Simulation summary

[PBE+D3(BJ)] NiO2 [R-3m], ε_biax = -1.2% in the (0001) plane: calculated smallest direct gap = 1.186 eV
[DFT-PBE] Hf2Ti2C3N [R3m], under uniaxial strain of +1.6% in the [1-100] direction: mean transverse strain = -0.312 %